Calculated properties

Within r²SCAN+U, scaled to measurement, Ca5(PO4)3F [P63/m] is found to have an Eem(Mn²⁺) from r²SCAN+U of 2.31 eV.

A neutral N vacancy in FeTiN2 [P4/mmm] was studied in r2SCAN, where its vacancy-induced change in total magnetic moment equals 0.24 Bohr magnetons.